Computed values

Compound & Symmetry & System & Theory & Remark & Result & experiment \\
\hline
fluorinated monoclinic ZrO2(-111), with 18.0 F per nm² & - & reaction Zr* + 4 F* + Si(CH3)3(OCH3)(g) → Zr vacancy + ZrF3(OCH3)(g) + SiF(CH3)3(g) at a top Zr atom (originally bonded to already come out onto the surface, 6.4 Å from its site, and has 6 F), in a rebuilt form of the surface, 1.33 nm² cell & ωB97M-V//r2SCAN+rVV10 & r2SCAN+rVV10 missed its lab check on which materials etch; the surface has many rebuilt forms, and lower ones may exist; the surface is metastable, as it has a lower form & overall reaction energy per atom removed 2.37 eV & - \\
Ni & Fm$\bar{3}$m & migration of the F interstitial, ferromagnetic phase, highest saddle-point configuration of the 3D diffusion pathway, 6 Ni in the first shell of F & RPBE & rough, from a coarse k-mesh & relaxation volume 16.0 Å³ & - \\
c-Si & - & point defect Sc$_\text{i}$, total spin moment of 1 μB in the +2 charge state and 2 μB in the +1 charge state & HISS & the spin is unsure; this method missed its lab check & transition level above valence band (+2/+1) 0.78 eV; transition level below conduction band (+2/+1) 0.64 eV & Si (Fd-3m): defect level below the conduction band = 0.5 eV (for Sc, double donor, interstitial) \\
SiMe3(OMe) adsorbed on bare Rh(111) & - & coverage 1.01 per nm², intact & vdW-DF2 & the same calculation in r2SCAN+rVV10 missed its lab check & adsorption energy (negative if bound) -0.57 eV & - \\
Al$_3$Cu$_2$ & P$\bar{3}$m1 & point defect V$_\text{Cu}$ & r2SCAN + transition-state theory with r2SCAN vibrations & this method missed its lab check on diffusion in compounds; a lower path may exist & log10 of the defect's own diffusion coefficient in cm²/s at 300 °C (along c) -17.3 & - \\
InGaZnO$_4$ in the amorphous phase & - & Zn atom (bonded to 4 O; 2.52 Å from the defect) at interstitial H (charge -1; as H on metal; nearest metals Zn at 1.6 Å, In at 2.0 Å, Zn at 2.5 Å, Zn at 2.5 Å and Ga at 3.0 Å) & DFT (r2SCAN) & not checked against measurements; a learned potential made the glass; usually not the lowest form at this charge; without the cell's charged background, about 0.2 eV higher per unit of positive charge; with the core hole its sign may differ & initial-state Zn 1s binding-energy shift (relative to its element's mean in the defect-free film) -0.63 eV; initial-state Zn 1s binding-energy shift (relative to the same atom without the defect) -0.40 eV & - \\
amorphous SiO$_2$ with 4.1 Si-CH$_3$ groups/nm² & - & O atom (in CH2O2; bonded to H and C) of reacted HCOOH (turned into C2H5O2 (with CH3 from the slab, on Si)), θ = 0.69 nm⁻² & r2SCAN+rVV10 & one small patch, and a learned potential made the glass; other products may be lower & bond length O-H 0.97 Å; bond length O-C 1.41 Å; height above the adsorbate-free surface's top heavy atom -1.3 Å & - \\
AlI$_3$(ad) → AlI$_2$(ad) + I(ad) on Al/Ni-terminated NiAl(110) precovered with 12.8 × 10¹⁴ Al atoms/cm² & - & slab cell with a surface area of 0.94 nm² & optB88-vdW//rev-vdW-DF2 & the same calculation in rev-vdW-DF2 missed its lab check on clean surfaces' barriers & activation barrier from the adsorbed reactant 0.28 eV; energy of the transition state relative to the gas-phase reactant -1.69 eV & - \\
bare Cu(100) & - & surface Cu atom (bonded to H and 8 Cu, and to Si of the adsorbate; 0.1 Å above the adsorbate-free surface's top heavy atom; Cu-Cu 2.47 to 2.68 Å, Cu-adsorbate Si 2.38 Å; one of 2 alike) beside reacted SiH4 (split into SiH2 (on Cu) and 2 × H (on Cu)), coverage 0.99 per nm² & r2SCAN+rVV10 & other products may be lower & bond length Cu-H 1.57 Å & - \\
rutile (TiO$_2$) & - & (H$_\text{i}$–H$_\text{i}$) defect complex, charge 0, spin 1, about C1 symmetry, nucleus: O with 3 Ti at 1.87 to 2.02 Å, 2.02 Å from the atom with the most spin, mean of 2 alike & PBEsol on HSE06 geometries & - & isotropic ¹⁷O hyperfine coupling a 1.95 MHz; axial ¹⁷O hyperfine coupling b (A∥ = a + 2b) -0.97 MHz; net spin on the atom (in its Voronoi cell) 0.011 electrons & - \\
wurtzite AlN with Mg on 6.25% of the cation sites and compensating vacancies on 2.08% of the N sites & - & stress-free, one quasi-random Al45Mg3N47 cell & DFT (r2SCAN) & the same calculation in r2SCAN+rVV10 missed its lab check & optical permittivity perpendicular to c 4.25; optical permittivity along c 4.47 & - \\
gaseous SiMe2(OSiH3) & - & name: dimethyl(siloxo)silicon & binary-encounter-Bethe (BEB) theory on Hartree-Fock orbitals with an ωB97M-V threshold & not checked against measurements & total electron-impact ionization cross section at 8 eV 0.134 Å²; total electron-impact ionization cross section at 10 eV 0.492 Å²; total electron-impact ionization cross section at 12 eV 0.822 Å²; total electron-impact ionization cross section at 15 eV 1.92 Å²; total electron-impact ionization cross section at 20 eV 5.16 Å²; total electron-impact ionization cross section at 30 eV 9.86 Å² & - \\
gas-phase reaction GeH3(NEt2) → GeH3(NHEt) + C2H4 & - & - & CCSD(T)//PBE0-D3(BJ) & not checked against measurements & reaction enthalpy at 298 K 69.9 kJ/mol & - \\
the transition state in the aqueous cleavage of the Ge-H bond of GeH2(SiH3)-H (a cluster model of SiGe) by HF & - & 3 further explicit waters, etchant at 1 mol/L, direct path with no adduct; at this point: Ge-F forms, Ge-H breaks and 4 H transfers & ωB97M-V/SMD//B3LYP-D4 & - & Ge-H Wiberg bond order (bond to the leaving group) 0.46; intrinsic atomic orbital charge on the central Ge 0.48 e; intrinsic atomic orbital charge on the leaving H -0.23 e; Ge-F Wiberg bond order (forming bond) 0.29 & - \\
reaction of adsorbed cyclo[C(CHC)CH(O)CCHCHCH] with adsorbed O to adsorbed cyclo[C(CHC)CCHCHCCH(O)] and OH on Ru(10$\bar{1}$5) & - & - & r2SCAN+rVV10//rev-vdW-DF2 & not checked against measurements & reaction energy (each species adsorbed separately) 0.51 eV & - \\
SiH$_2$N(CH$_3$)$_2$* → N(CH$_3$)$_2$* + SiH$_2$* on the Si-terminated TiSi(210) surface (b < c < a) & - & - & harmonic transition-state theory on RPBE//rev-vdW-DF2 & - & log10 of the forward rate constant in s⁻¹ (200 °C) 6.0; log10 of the forward rate constant in s⁻¹ (300 °C) 7.4; log10 of the forward rate constant in s⁻¹ (400 °C) 8.3; log10 of the backward rate constant in s⁻¹ (300 °C, per site at unit coverages) 10.4 & - \\